First-principles data

HSE predicts that a bismuth atom occupying a tellurium lattice site (Bi_Te) in Cu2CdSiS2Te2 [Fmm2] (substitution level 1/8) has a substitution energy of 1.74 eV. HSE predicts that the (110) face of LaOH [F-43m] (9.9-Å-thick slab) has an electron affinity of 0.81 eV. GGA-PBEsol predicts that Ir3Co4 [P-1] has a lattice constant a of 5.105 Å, a lattice constant b of 5.791 Å, a lattice constant c of 6.280 Å, a density of 16.17 g/cm³, a mean distance to the nearest neighbour of 2.524 Å and a shortest distance between two atoms of 2.515 Å. GGA-PBEsol gives the (001) surface of PdAg2 [Pnma] (18.1 Å film) a density of states within about 0.2 eV of the Fermi level of 0.338 states/eV per atom. GGA-PBEsol gives a neutral tin self-interstitial (Sn_i) in SnSi4CGe4 [I-4m2] (calculated in a cell of 50 atoms) a density of states within about 0.4 eV of the Fermi level of 0.236 states/eV per atom. HSE gives Te2SeSO8 [Cm] a formation energy of -0.96 eV per atom. GGA-PBEsol predicts that LaPdNiGe2 [P4/nmm] has a volume of 17.6 Å³ per atom. r²SCAN gives the (110) surface of MgScNi [P4/mmm] (9.0 Å film) a mean distance to the nearest neighbour of 2.637 Å, a distance between the film's outermost nuclei of 6.961 Å and a shortest distance between two atoms of 2.448 Å. GGA-PBEsol predicts that KMnCl3 [P4/mbm] (remark: not the ground state) has a bulk modulus of 37 GPa. r2SCAN+rVV10 gives the (101) face of Hf5Fe4Pd [P4/mmm] (12.1-Å-thick slab) a calculated band gap of 0.00 eV. mBEEF predicts that the (110) face of tetrataenite (FeNi) (3.5-Å-thick slab) (remark: doubtful: it includes the strain energy of another functional's geometry) has a surface energy of 2.31 J/m². r²SCAN gives In2Ga2N3As [Cm] a lattice constant a of 13.41 Å, a lattice constant b of 3.434 Å and a lattice constant c of 6.243 Å. HSE gives the (110) surface of VW2Si6 [I4/mmm] (4.5 Å film) a work function of 4.30 eV. r2SCAN+D3(BJ) predicts that a neutral Se-on-S antisite (site 5 of 5) in Hf2Ta2S5Se3 [P3m1] (36-atom cell, from the pure elements) has a formation energy of 0.41 eV. HSE gives a neutral nitrogen vacancy (V_N) (site 1 of 8) in ScGa5Al2N8 [Cm] (32-atom supercell, referenced to the pure elements) (remark: doubtful: it includes the strain energy of another functional's geometry) a formation energy of 4.56 eV. r²SCAN gives CsBrClF [P6_3mc] a volume of 38.5 Å³ per atom. GGA-PBEsol gives a neutral Pt vacancy (site 2 of 3) in NiPt [P2/m] (36-atom cell, Ni-rich) a formation energy of 1.74 eV. r2SCAN+rVV10 predicts that a neutral Al-on-Nb antisite (next to 1 Al, 8 Co and 5 Nb) in NbRuCoAl [P4mm] (48-atom cell, from the pure elements) (remark: not the ground state; doubtful: it includes the strain energy of another functional's geometry) has a formation energy of -0.71 eV. GGA-PBEsol predicts that a neutral cadmium vacancy (V_Cd) (site 7 of 8) in Cd8S6SeTe [R3m] (calculated in a cell of 48 atoms) has a calculated widest gap near the Fermi level of 0.410 eV and a calculated gap between filled and empty levels of 0.000 eV. r²SCAN gives ZrTi4Co [P4/mmm] a density of states within about 0.4 eV of the Fermi level of 1.060 states/eV per atom, a spin polarisation near the Fermi level of 1.72 % and a largest spin moment on one atom of 1.205 μB. r²SCAN predicts that a hafnium atom occupying a molybdenum lattice site (Hf_Mo) in NbMo2Si6 [C222] (substitution level 1/8) (remark: doubtful: the average over energy may be far from the value at the Fermi level itself, and can even change the other way) has a density of states within about 0.4 eV of the Fermi level of 0.273 states/eV per atom. HSE predicts that Zn2Ge2Sb3As [C2] has a volume of 27.0 Å³ per atom. vdW-DF2 predicts that neutral interstitial lithium (Li_i) in CsLaIn2Br6 [R3] (40-atom supercell, referenced to the pure elements) (remark: doubtful: it includes the strain energy of another functional's geometry) has a formation energy of -0.61 eV. GGA-PBEsol predicts that Mn4IrPt3Sn4 [P-43m] has a magnetic moment of 1.16 μB per atom. r2SCAN+SOC predicts that a neutral silver vacancy (V_Ag) in BaPd2Ag4 [I4/mmm] (28-atom supercell, referenced to the pure elements) (remark: doubtful: it includes the strain energy of another functional's geometry) has a formation energy of 0.33 eV. DFT-LDA predicts that the (100) surface of Cd2Hg2ZnS5 [I-4m2] (4.0 Å film) has an ionization energy of 5.73 eV. HSE gives SrCa3Rh2Ag2N2 [Fmmm] a transverse speed of sound in a polycrystal of 2.714 km/s and an elastic Debye temperature of 330.5 K. HSE gives RuCoGaGe [F-43m] a density of states within about 0.4 eV of the Fermi level of 0.276 states/eV per atom. v2-sregTM gives ZrNiSi [P6_3mc] a calculated band gap of 0.00 eV. rMS-RPBEl predicts that a neutral rhodium antisite on the tungsten site (Rh_W) (site 2 of 2) in WIr2Rh [Amm2] (32-atom supercell, referenced to the pure elements) (remark: doubtful: it includes the strain energy of another functional's geometry) has a formation energy of 1.82 eV. AM05 gives a beryllium atom occupying a tin lattice site (Be_Sn) in alpha-PbO2-type SnO2 (substitution level 1/8) (remark: doubtful: it includes the strain energy of another functional's geometry) a substitution energy of 3.83 eV. r2SCAN+SOC predicts that Nb10Mo [C2/m] has a density of states within about 0.4 eV of the Fermi level of 1.261 states/eV per atom.